Q: What does DFT (r2SCAN) give for Nb3ScBi6O18 in #1?
A: The average Bader volume per Bi atom is 18.6 Å³, the average Bader volume per Sc atom is 8.6 Å³, the average Bader volume per Nb atom is 9.3 Å³ and the average Bader volume per O atom is 13.5 Å³.

Task: estimate the r2SCAN+rVV10 result for C28H26Cl6N4Pt in #2.
Answer: m*h (5° off [011]) 6.0 m_0, effective hole mass along a direction tilted 5° from the normal to the b–c plane 10 m_0 and m*h (7° off [01−1]) 26 m_0

Q: What does DFT (r2SCAN) give for Nb4Ni2C in Fd-3m?
A: The dip position in the reflection spectrum is 440 nm and the reflectance R(λ_dip) is 52 %.

Q: What does r2SCAN+rVV10 give for SnInSe2 in #107?
A: The real permittivity ε′ at 633 nm is 4.4 and the ε″(633 nm) is 14.

Task: estimate the r2SCAN+rVV10 result for InPSe2S2 in P1.
Answer: ratio of bulk to shear moduli (K/G) 1.86, longitudinal speed of sound 3.30 km s⁻¹, transverse speed of sound 1.85 km s⁻¹, Debye velocity 2.06 km s⁻¹, Debye temp. 207 K and minimum lattice contribution to the thermal conductivity 0.44 W/m·K

Q: What does r2SCAN+rVV10 give for AuRh2Y6Te3 in #12?
A: The rhodium electric field gradient (Vzz) is 2.86 ×10²¹ V/m² and the EFG asymmetry (Rh) is 0.12.

Q: What does r2SCAN+rVV10 give for Hg3Tl2Br8 in #12?
A: The V/N is 34.3 Å³ per atom.

Task: estimate the r2SCAN+rVV10 result for WNb3Se2S6 in #44.
Answer: Bader partial charge averaged over Nb sites 1.65 e, Bader partial charge averaged over W sites 1.48 e, Bader partial charge averaged over Se sites -0.68 e and Bader partial charge averaged over S sites -0.84 e

Task: estimate the DFT (r2SCAN) result for Al2Bi2SrO7 in #155.
Answer: in-plane (ab) electron effective mass 0.60 m_0

Q: What does DFT (r2SCAN) give for Al3RhCo2 in #123?
A: The average spin moment per Co atom including induced moments is 0.41 μB.

Task: estimate the DFT (r2SCAN) result for ZnRh5 in #12.
Answer: plasma energy ħω_p 4.59 eV, root-mean-square Fermi velocity 2.94 ×10⁵ m/s, resistivity–mean free path product (ρλ) 7.98 ×10⁻¹⁶ Ω m², minimum plasma energy ħω_p 4.06 eV, maximum plasma frequency 5.23 eV and figure of merit ρλ along the optimal transport axis 6.57 ×10⁻¹⁶ Ω m²

Task: estimate the DFT (r2SCAN) result for KNiAu3C6N6 in #149.
Answer: ab-plane hole mass 0.99 m_0 and hole mass parallel to the c-axis 2.7 m_0

Task: estimate the DFT (r2SCAN) result for Sc2Co3Ga in P63/mmc.
Answer: local magnetic moment on Sc -0.29 μB and local magnetic moment on Co 1.67 μB

Task: estimate the DFT (r2SCAN) result for TiAs2 in #12.
Answer: Bader partial charge averaged over Ti sites 1.42 e and Bader partial charge averaged over As sites -0.71 e

Q: What does DFT (r2SCAN) give for Al2Ra2O5 in #46?
A: The hull distance is 210 meV/atom, the atomization energy per atom is 5.63 eV atom⁻¹, the D_calc is 7.41 g/cm^3 and the formation energy with SOC is -2.935 eV atom⁻¹.

Q: What does DFT (r2SCAN) give for YbHf2Ir3 in P4/mmm?
A: The V/N is 18.2 Å³ per atom.

Q: What does r2SCAN shifted to the HSE06 gap give for SrO in #194?
A: The real part of the refractive index at 589 nm with the electric field perpendicular to c is 1.80 and the nc(589 nm) is 1.76.
In the lab, SrO (Fm-3m) shows a refractive index of 1.87 (at 589.3 nm, 293 K). In the lab, SrO (rock-salt, Fm-3m) shows a refractive index of 1.87 (at 589 nm).

Task: estimate the DFT (r2SCAN) result for Mo2WTa in #123.
Answer: V/N 16.2 Å³ per atom

Task: estimate the DFT (r2SCAN) result for GaRu3Hf2 in #123.
Answer: electron occupation of the 4p subshell per gallium atom 2.1 and barycentre of the filled part of the Ga 4p band referenced to the Fermi energy -3.55 eV

Task: estimate the DFT (r2SCAN) result for PdV12Si3 in #47.
Answer: B 197 GPa

Task: estimate the DFT (r2SCAN) result for SnPdRhZr in #216.
Answer: density of states at the Fermi level 0.63 per eV per atom

Q: What does DFT (r2SCAN) give for AuPd3La2Si4 in #115?
A: The ρλ along the worst axis is 24.1 ×10⁻¹⁶ Ω m².

Task: estimate the hybrid DFT (HSE06) result for Mn6O11F in #38.
Answer: theoretical bandgap 0.00 eV

Task: estimate the DFT (r2SCAN) result for PtRh3 in #221.
Answer: interband contribution to ε2 at 3 eV 15 and interband contribution to ε2 at 5 eV 3.7